Computed values

- SiH3OCH(CH3)2* dissociation to SiH2OCH(CH3)2* + H* on the Ti5Si3(0001) surface exposing both Si and Ti: rev-vdW-DF2 (remark: this method missed its lab check; the program warned about an electronic state; the saddle has no imaginary mode on a rigid slab; the barrier may be too low, as DFT didn't follow the whole path; it probably has a faster way to split; the saddle is mainly another motion than the bond's breaking) activation barrier from the adsorbed reactant 0.33 eV
- elementary step N2O* → NO* + N* on CH2CHCH2-covered Rh(111) with 3.0 preadsorbed CH2CHCH2 per nm², slab cell with a surface area of 1.01 nm²: optB88-vdW//rev-vdW-DF2 (remark: the same calculation in rev-vdW-DF2 missed its lab check on clean surfaces' barriers) activation barrier from the adsorbed reactant 0.29 eV, reverse activation barrier from the separately adsorbed products 1.97 eV, energy of the transition state relative to the gas-phase reactant -0.51 eV, energy of the transition state less that on the clean surface, both relative to the gas -0.13 eV